DFT results

With HSE06+D3, we obtain for Cu2LiSbS4 (I-4, no. 82) a net magnetic moment μ of 0.00 Bohr magnetons per atom.

Calculations on PbFe7(SO4)8(OH)7·H2O (P1, no. 1) with r2SCAN+U+rVV10 yield a net magnetic moment μ of 0.08 Bohr magnetons per atom.

With r2SCAN+rVV10, we obtain for In2CuAgTe2Se2 (C2, no. 5) a net magnetic moment μ of 0.00 Bohr magnetons per atom.

Calculations on Be2CdHgTe4 (I-4, no. 82) with r2SCAN+rVV10 yield a net magnetic moment μ of 0.00 Bohr magnetons per atom.

With r2SCAN, we obtain for TcSi (Pm-3m, no. 221) a net magnetic moment μ of 0.00 Bohr magnetons per atom.

Calculations on AlMgCuO3 (R3m, no. 160) with r2SCAN yield a net magnetic moment μ of 0.00 Bohr magnetons per atom.

With r2SCAN+rVV10, we obtain for Y2CaO2 (I4/mmm, no. 139) a net magnetic moment μ of 0.00 Bohr magnetons per atom.

With HSEsol, we obtain for Cd26NaSe26I (F-43m, no. 216) a net magnetic moment μ of 0.00 Bohr magnetons per atom.